DFT results

the reaction cyclo[CH2CH2CHCHCH]* → CpH* + H* on Si-terminated TiSi(210) (axes b < c < a); r2SCAN+rVV10//rev-vdW-DF2 (remark: not checked against measurements); reaction energy (each species adsorbed separately) 0.21 eV
elementary step AlH2* + * → AlH* + H* on Mo(110); RPBE//rev-vdW-DF2 (remark: this method puts whole depositions too far uphill); reaction energy (each species adsorbed separately) -0.08 eV
CH3CCH(ads) → CH2CCH(ads) + H(ads) on Al3Sc(111) with mixed Al/Sc termination; RPBE//rev-vdW-DF2 (remark: not checked against measurements); reaction energy (each species adsorbed separately) 0.50 eV
amorphous Ta2O5 with 4.7 OH per nm², reaction HfCp(NMe2)3 → Hf(C5H5)(NMe2)2* + NMe2* (HfCp(NMe2)3 = (cyclopentadienyl)tris(dimethylamido)hafnium), 1.27 nm² cell; ωB97M-V//r2SCAN+rVV10 (remark: not checked against measurements; one patch of a glass that a learned potential made; the slab has a lower form); reaction energy (from the separated reactants to the adsorbed products) -2.14 eV
clean Ru(0001), reaction HfCl4 → HfCl3* + Cl* at a full inhibitor layer of butanethiol (bound by BuSH → C4H9S* + ½ H2; 5.7 per nm²), 1.57 nm² cell; optB88-vdW//r2SCAN+rVV10 (remark: not checked against measurements; the inhibitors move aside, over an unknown barrier); reaction energy (from the separated reactants to the adsorbed products) 1.08 eV
TiI3(ads) → TiI2(ads) + I(ads) on TiN(100) with mixed N/Ti termination; r2SCAN+rVV10//rev-vdW-DF2 (remark: this method puts whole depositions too far uphill); reaction energy (each species adsorbed separately) 0.45 eV
reaction Cu(Cp)* → Cu(cyclo[CCHCHCHCH])* + H* on Al-terminated θ-CuAl2(001); rev-vdW-DF2 (remark: this method puts whole depositions too far uphill); reaction energy (each species adsorbed separately) 0.10 eV
dissociation of adsorbed NbCl into adsorbed Nb and Cl on Si-terminated NbSi2(10-12); RPBE//rev-vdW-DF2 (remark: this method puts whole depositions too far uphill; the surface itself rearranges); reaction energy (each species adsorbed separately) 1.02 eV
Si0.5Ge0.5(100)-(2×1), with one H on each dimer atom, reaction Ge-H* + BCl3 → Ge-Cl* + BHCl2, 1.22 nm² cell; rev-vdW-DF2//r2SCAN+rVV10 (remark: not checked against measurements; one random arrangement of the alloy); reaction energy (from the separated reactants to the adsorbed products) -0.35 eV; reaction energy (from the separated reactants to the separated products) -0.10 eV; desorption energy of the gaseous product 0.25 eV
reaction hfac* → CHC(CF3)O* + CF3CO* on Ir(111), hfac: hexafluoroacetylacetonate; RPBE//rev-vdW-DF2 (remark: not checked against measurements); reaction energy (each species adsorbed separately) -1.02 eV
elementary step CH2CH(CH2)O* + * → CH2CHCH2* + O* on Rh(211); rev-vdW-DF2 (remark: not checked against measurements); reaction energy (each species adsorbed separately) -1.40 eV
Cl atom transfer from adsorbed Al(CH3)2ClF to the Al-terminated Al3Ta(110) surface, leaving Al(CH3)2F*; r2SCAN+rVV10//rev-vdW-DF2 (remark: this method puts whole depositions too far uphill); reaction energy (each species adsorbed separately) -0.08 eV
RuCl2(CO)3* + AlH3* -> RuCl(CO)3* + AlH3Cl* on Al-terminated RuAl (100); RPBE//rev-vdW-DF2 (remark: this method puts whole depositions too far uphill); reaction energy (each species adsorbed separately) -0.83 eV
amorphous SiO2 surface with an OH density of 4.1 nm⁻², reaction O-H* + AlMe2(OiPr) → O-AlMe2* + iPrOH (AlMe2(OiPr) = isopropoxodimethylaluminium) at a full inhibitor layer of bis(dimethylamino)dimethylsilane (bound by SiMe2(NMe2)2 + H* → SiC4H12N* + C2H7N; 2.1 per nm²), 1.45 nm² cell; ωB97M-V//r2SCAN+rVV10 (remark: not checked against measurements; one patch of a glass that a learned potential made; the slab has a lower form); reaction energy (from the separated reactants to the adsorbed products) -1.41 eV; reaction energy (from the separated reactants to the separated products) -0.37 eV
Mo(OH)Cl4* → MoCl4* + OH* on the Mo/N-terminated β-Mo2N(001) surface; r2SCAN+rVV10//rev-vdW-DF2 (remark: this method puts whole depositions too far uphill; may include the slab's own magnetism); reaction energy (each species adsorbed separately) -0.37 eV
amorphous HfO2 surface with an OH density of 6.7 nm⁻², reaction O-H* + Hf(NMe2)4 → O-Hf(NMe2)3* + HNMe2 (Hf(NMe2)4 = tetrakis(dimethylamido)hafnium) at a full inhibitor layer of trichloro(propyl)silane (bound by Si(nPr)Cl3 + H* → SiC3H7Cl2* + HCl; 2.5 per nm²), less one molecule per cell,, 1.19 nm² cell; rev-vdW-DF2//r2SCAN+rVV10 (remark: not checked against measurements; a surface atom is drawn up, over an unknown barrier; one patch of a glass that a learned potential made); reaction energy (from the separated reactants to the adsorbed products) -1.10 eV; reaction energy (from the separated reactants to the separated products) -0.40 eV